Calculated properties

| compound | space group | case | theory | substitution energy [eV] |
|---|---|---|---|---|
| orthorhombic strontium hafnate | Pnma, no. 62 | Y atom occupying a Sr lattice site, sublattice concentration 1/8 | MACE-MPA-0 (machine-learned potential) | -0.23 |
| titanium | Fm-3m, no. 225 | Mn substitutional, sublattice concentration 1/27 | r2SCAN meta-GGA | -0.01 |
| BaPt2Cd4 | P42/mnm | Li substituting for Cd, 1 in 16 | r2SCAN meta-GGA | -0.08 |
| MgLaRu | P31m, no. 157 | Au atom occupying a Ru lattice site (next to 3 La and 6 Mg), sublattice concentration 1/9 | r²SCAN+rVV10 | -2.29 |